InAl2Sb3 (P1), Mg substituting for Al (site 2 of 4), 1 in 8 / r2SCAN / substitutional energy: 0.25 eV
ordered Cs0.5K0.5F (No. 123) / PBE / a-axis lattice constant: 4.135 angstrom / lattice parameter c: 5.823 angstrom
GaAlP2 (P3m1), (11-20) surface, 9.6 Å film / PBEsol / surface formation energy: 0.85 J/m^2
NbVN2 (No. 25) / r2SCAN / electronic density of states near the Fermi level (within about 0.4 eV): 0.144 states/eV per atom
Sn3Si2Ge (No. 119) / optB86b-vdW (remark: doubtful: it includes the strain energy of another functional's geometry) / enthalpy of mixing ΔH_mix from the I-4m2 end members SnGe and SnSi: 13.45 meV per atom
TiVMo6N8 (No. 164) / RPBE (remark: doubtful: it includes the strain energy of another functional's geometry) / enthalpy of mixing ΔH_mix from the P63/mmc end members TiMo3N4 and VMo3N4: -0.295 meV per atom
WMoGeSi3(110) surface (No. 99), thickness t = 4.6 Å / PW91 / electronic density of states near the Fermi level (within about 0.2 eV): 0.743 states/eV per atom
paratellurite (tellurium dioxide), neutral O vacancy (VO), O-rich limit, 24-atom supercell / rSCAN (remark: doubtful: it includes the strain energy of another functional's geometry) / formation enthalpy: 2.82 eV